monoclinic copper germanium sulfide (Cc, monoclinic), +1.6% uniaxial deformation along [001], cell otherwise fixed | DFT-r2SCAN (remark: without LO-TO splitting) | highest zone-center phonon 391 cm-1
tetragonal Ba2Lu2O5 (P4/mmm, tetragonal) | DFT-r2SCAN | volume 17.2 Å³/atom
orthorhombic La2RhPd (Amm2, orthorhombic) | r2SCAN+D3(BJ) | formation energy -0.81 eV/atom
trigonal SnPt2S4Se2 (P3m1, trigonal), under uniaxial strain of -1.5% in the [1-100] direction | HSE06+D3(BJ) | volume 19.3 Å³/atom